Computed values

When triclinic Cd2SiGePAs3 (P1, No. 1) is calculated with DFT (LDA), the average volume per atom is 23.1 A^3/atom.
We ran DFT (PBEsol) on cubic MgAgSn (F-43m, No. 216) and found that its D(E) averaged from about 0.4 eV below to about 0.4 eV above EF is 0.335 states/eV per atom.
We ran r2SCAN+rVV10 on the (110) face of tetragonal HfZr2Zn3 (P4/mmm, No. 123) (11.6 Å thick layer) and found that its D(E) averaged from about 0.2 eV below to about 0.2 eV above EF is 0.698 states/eV per atom.
When a Bi substitutional on Pb in tetragonal PbTe3 (P4/nmm, No. 129) (1/8 substitution) is calculated with DFT (LDA), the ΔE_sub is 0.36 eV.
When a neutral native Te interstitial in trigonal HfZr3Se6Te2 (P3m1, No. 156) (36-atom supercell, elemental reference states) is calculated with r2SCAN+D3(BJ), the formation energy E_f is 2.39 eV.
When the (100) face of monoclinic HfO2 (5.0 Å thick layer) is calculated with DFT (r2SCAN), the ionization energy is 7.63 eV.
When a Sb substitutional on Au in hexagonal Hf2AuN (P6_3/mmc, No. 194) (1/8 substitution) is calculated with PET-OMAD-S (machine-learned potential), the ΔE_sub is 0.10 eV.
We ran hybrid DFT (HSE06) on a neutral Mo-on-Nb antisite (site 1 of 2) in tetragonal TaNb2MoCo12 (I4mm, No. 107) (32-atom supercell, elemental reference states) (remark: doubtful: it includes the strain energy of another functional's geometry) and found that its formation energy E_f is 1.42 eV.
We ran hybrid DFT (HSE06) on HfV2MoO10 (Pmn21) and found that its unit cell dimension a is 5.583 Å, its b lattice parameter is 11.93 Å and its c-axis lattice parameter is 7.025 Å.
When monoclinic PdPtGe2S8 (C2/m, No. 12) is calculated with HSE06+D3, the calculated bandgap energy is 1.24 eV.
We ran DFT (r2SCAN) on Pt5AgSi (P4/mmm) and found that its unit cell dimension a is 3.921 Å and its c-axis lattice parameter is 7.116 Å.
We ran MVS on orthorhombic Zr3Pd4P4 (Immm, No. 71) and found that its D(E) averaged from about 0.4 eV below to about 0.4 eV above EF is 0.356 states/eV per atom.
When rhombohedral TaWS2Se2 (R3m, No. 160) is calculated with DFT (r2SCAN) (remark: doubtful: the average over energy may be far from the value at the Fermi level itself, and can even change the other way), the D(E) averaged from about 0.4 eV below to about 0.4 eV above EF is 0.348 states/eV per atom.
We ran DFT (PBEsol) on the (110) surface of Ru2Ir3Zn (P4/mmm) (3.8 Å film) and found that its workfunction is 5.24 eV.
We ran hybrid DFT (HSE06) on triclinic LaPd8In2 (P-1, No. 2) and found that its calculated bandgap energy is 0.00 eV.
We ran DFT (r2SCAN) on a neutral Na vacancy (site 2 of 2) in Na2MnSnSe4 (I-4) (32-atom cell) and found that its calculated largest Eg near the Fermi energy is 1.617 eV and its calculated HOMO-LUMO energy gap ΔEHL is 0.000 eV.
When the (100) face of tetragonal FeRhCu2 (I-4m2, No. 119) (5.5 Å thick layer) is calculated with HSEsol (remark: doubtful: it includes the strain energy of another functional's geometry), the γ_surf is 2.10 J m⁻².
When the (110) surface of V5RhPt4 (P4/mmm) (3.8 Å film) is calculated with HSE12s, the workfunction is 4.77 eV.
We ran r2SCAN+rVV10 on a Ta substitutional on Zr in monoclinic Sr2ZrPbO6 (P2_1/c, No. 14) (1/4 substitution) (remark: doubtful: it includes the strain energy of another functional's geometry) and found that its ΔE_sub is 1.24 eV.
When the (010) face of monoclinic Ga3NAsSb (Cm, No. 8) (5.7 Å thick layer) is calculated with hybrid DFT (HSE06), the calculated bandgap energy is 1.17 eV.
When a 2D form of WMoS3Se is calculated with mTASK (remark: doubtful), the E_vac − E_CBM is 3.90 eV.
We ran DFT (PBEsol) on the (101) face of tetragonal TaPt (P4/mmm, No. 123) (4.6 Å thick layer) (remark: doubtful) and found that its D(E) averaged from about 0.2 eV below to about 0.2 eV above EF is 0.989 states/eV per atom.
When monoclinic Sr2TeSeV4O16 (C2/m, No. 12) is calculated with optB88-vdW, the average volume per atom is 15.2 A^3/atom.
We ran DFT (LDA) on a 2D form of triclinic ReSTe (P-1, No. 2) (3 monolayers) and found that its ionization energy is 5.20 eV.
We ran DFT (LDA) on ZrGeO4 (I41/a) and found that its calculated largest Eg near the Fermi energy is 3.911 eV and its calculated HOMO-LUMO energy gap ΔEHL is 3.911 eV.
When Ni substituting for Se in beta-GaSe (P63/mmc) (1 in 16) is calculated with DFT (r2SCAN) (remark: doubtful: it includes the strain energy of another functional's geometry), the ΔE_sub is 3.34 eV.
We ran DFT (r2SCAN) on tetragonal Pt2CuZn (I4/mmm, No. 139) and found that its D(E) averaged from about 0.4 eV below to about 0.4 eV above EF is 0.385 states/eV per atom.
We ran DFT (r2SCAN) on monoclinic SrCaU2O8 (P2/m, No. 10) and found that its ε(0) is 19.1.
When a Br substitutional on S (site 2 of 3) in orthorhombic Ag2CdGeS4 (Pmn2_1, No. 31) (1/16 substitution) is calculated with SCAN+rVV10, the calculated HOMO-LUMO energy gap ΔEHL is 0.000 eV.
When a Nb substitutional on In in tetragonal AgInS2 (1/10 substitution) is calculated with DFT (PBEsol), the net spin magnetisation per cell is 1.919 μB and the maximum spin magnetic moment on a single atom is 0.899 μB.
We ran N12 on a neutral P-site vacancy (next to 1 Pd and 3 Si) in orthorhombic PdSi2P3 (Imm2, No. 44) (30-atom simulation cell) (remark: doubtful: the average over energy may be far from the value at the Fermi level itself, and can even change the other way) and found that its D(E) averaged from about 0.4 eV below to about 0.4 eV above EF is 0.245 states/eV per atom.
We ran DFT (PBEsol) on tetragonal Pd6Pt2Zn3Cd (I4mm, No. 107) and found that its D(E) averaged from about 0.4 eV below to about 0.4 eV above EF is 0.696 states/eV per atom, its G_VRH is 64.09 GPa, its VRH-averaged elastic modulus E is 172.4 GPa, its Poisson's ratio (Voigt–Reuss–Hill average) is 0.345, its longitudinal sound velocity vl (polycrystalline) is 4.602 km s⁻¹ and its polycrystalline shear wave velocity is 2.241 km s⁻¹.